Compound	Space group	Case	Method	Cell volume per atom [Å3/atom]
AlInGa2S4Se2	P1	+0.8% uniaxial strain along [010]	HSE06	25
Mg₂NiCu₃	R3̄m, No. 166	-	LDA	13
MgAgAl4	C2/m	+2.4% biaxial strain in the (001) plane	mBEEF	17
Na₂AsH	I4mm, No. 107	-	r2SCAN	22
SiGe	Amm2, No. 38	-	r2SCAN	21
HfVSi2O7	C2	at 1.5 GPa	PET-OMat-S (machine-learned potential)	12
VMo	Cmmm, No. 65	-	r²SCAN+SOC	14
Cu₂CdSnS₂Te₂	Fmm2, No. 42	-	PET-OMat-S (machine-learned potential)	26